First-principles data

K2ZnGaH2 (R3m) by DFT (r2SCAN) => ρ 2.74 g/cc, energy relative to competing phases 111 meV atom⁻¹, E_coh 1.94 eV/atom, electronic DOS g(EF) 0.27 per eV per atom
tetragonal Nb1 Si1 Ti2 (No. 82) by DFT (r2SCAN) => ρ 5.49 g/cc, energy relative to competing phases 2 meV atom⁻¹, E_coh 5.66 eV/atom, electronic DOS g(EF) 0.58 per eV per atom
monoclinic K1 N2 Ta1 (No. 8) by DFT (r2SCAN) => ρ 7.46 g/cc, energy relative to competing phases 100 meV atom⁻¹, E_coh 5.62 eV/atom
monoclinic NaAuO2 (sodium aurate) (No. 12) by DFT (r2SCAN) => ρ 7.77 g/cc
rhombohedral Ga1 S2 Y1 (No. 166) by r²SCAN+rVV10 => ρ 3.93 g/cc, energy relative to competing phases 178 meV atom⁻¹, E_coh 4.91 eV/atom
Rb2Al2Sb2O7 (P-3m1) by DFT (r2SCAN) => ρ 4.10 g/cc, energy relative to competing phases -52 meV atom⁻¹, E_coh 4.92 eV/atom
rhombohedral Ba2 Cu2 Hg1 (No. 166) by DFT (r2SCAN) => ρ 6.42 g/cc, energy relative to competing phases 86 meV atom⁻¹, E_coh 2.64 eV/atom, electronic DOS g(EF) 0.87 per eV per atom
monoclinic F2 I1 Rb1 (No. 12) by r²SCAN+rVV10 => ρ 4.16 g/cc, energy relative to competing phases 26 meV atom⁻¹, E_coh 3.04 eV/atom
monoclinic Ra1 Te4 Th1 (No. 4) by r²SCAN+rVV10 => ρ 7.69 g/cc, energy relative to competing phases 6 meV atom⁻¹, E_coh 4.44 eV/atom
CdSnSb2 (P-4m2) by r²SCAN+rVV10 => ρ 5.72 g/cc, energy relative to competing phases 18 meV atom⁻¹, E_coh 2.61 eV/atom, electronic DOS g(EF) 0.06 per eV per atom
Ac2MgTiO6 (P21/m) by DFT (r2SCAN) => ρ 8.10 g/cc, energy relative to competing phases 23 meV atom⁻¹, E_coh 6.59 eV/atom
hexagonal Cs2HfCl6 (cesium hafnium chloride) (No. 186) by DFT (r2SCAN) => ρ 3.83 g/cc, energy relative to competing phases -64 meV atom⁻¹, E_coh 4.06 eV/atom; vs expt.: Cs2HfCl6 (Fm-3m): density 3.9 g/cm³ (single crystal)
tetragonal Fe2 Pd1 Rh1 (No. 139) by DFT (r2SCAN) => ρ 9.81 g/cc, energy relative to competing phases 82 meV atom⁻¹, E_coh 4.83 eV/atom, electronic DOS g(EF) 0.79 per eV per atom
trigonal Ag3 B1 H4 Rb2 (No. 143) by r²SCAN+rVV10 => ρ 4.17 g/cc, energy relative to competing phases 61 meV atom⁻¹, E_coh 2.90 eV/atom, electronic DOS g(EF) 0.15 per eV per atom
hexagonal As1 Pt1 Sr1 (No. 187) by r²SCAN+rVV10 => ρ 8.50 g/cc, E_coh 4.85 eV/atom, electronic DOS g(EF) 0.47 per eV per atom
cubic Re2 Ti1 W1 (No. 225) by DFT (r2SCAN) => ρ 16.58 g/cc, energy relative to competing phases -70 meV atom⁻¹, E_coh 7.33 eV/atom, electronic DOS g(EF) 0.27 per eV per atom
Ga(NH2)F2 (Imm2) by r²SCAN+rVV10 => ρ 3.52 g/cc, energy relative to competing phases 57 meV atom⁻¹, E_coh 3.95 eV/atom
ZnHfF6 (P42/m) by DFT (r2SCAN) => ρ 6.70 g/cc, energy relative to competing phases 35 meV atom⁻¹, E_coh 5.12 eV/atom
Y2H2O (P-3m1) by DFT (r2SCAN) => ρ 5.29 g/cc, energy relative to competing phases 45 meV atom⁻¹, E_coh 4.88 eV/atom, electronic DOS g(EF) 0.15 per eV per atom
BeSnF4 (C2/c) by r²SCAN+rVV10 => ρ 4.22 g/cc, energy relative to competing phases 101 meV atom⁻¹, E_coh 4.70 eV/atom
Mn2FeSbO6 (R3) by r²SCAN+U => ρ 5.58 g/cc, energy relative to competing phases -22 meV atom⁻¹; vs expt.: Mn2FeSbO6 (ilmenite type, R-3): density 5.63 g/cm³
hexagonal Ge1 Ni3 Te2 (No. 194) by r²SCAN+rVV10 => ρ 7.70 g/cc, energy relative to competing phases 6 meV atom⁻¹, E_coh 4.22 eV/atom, electronic DOS g(EF) 0.56 per eV per atom; vs expt.: density 7.89 g/cm³ (hexagonal, X-ray density)
hexagonal Ba1 Pd1 Pt3 Rh1 (No. 187) by DFT (r2SCAN) => ρ 13.61 g/cc, energy relative to competing phases 65 meV atom⁻¹, E_coh 5.22 eV/atom, electronic DOS g(EF) 0.79 per eV per atom
hexagonal Sb3 Sc2 Zr3 (No. 193) by DFT-PBEsol => ρ 7.02 g/cc, electronic DOS g(EF) 0.95 per eV per atom